{"compound": "Ca3In3Sn2 (110)", "space_group": "Cmcm, orthorhombic", "system": "thickness t = 8.7 Å", "method": "BEEF-vdW", "density of states within about 0.2 eV of the Fermi level [states/eV per atom]": 0.679}
{"compound": "Ti3Ge (010)", "space_group": "Cmcm, orthorhombic", "system": "thickness t = 9.1 Å", "method": "DFT-r2SCAN", "density of states within about 0.2 eV of the Fermi level [states/eV per atom]": 0.962}
{"compound": "NbFeNi2", "space_group": "I4/mmm", "system": "(100) surface, 9.0 Å film", "method": "HSEsol", "density of states within about 0.2 eV of the Fermi level [states/eV per atom]": 0.354, "spin polarisation near the Fermi level [%]": -31.18, "largest spin moment on one atom [μB]": 3.389}
{"compound": "CuIn4", "space_group": "P4/nbm, tetragonal", "method": "SG4", "density of states within about 0.2 eV of the Fermi level [states/eV per atom]": 0.409}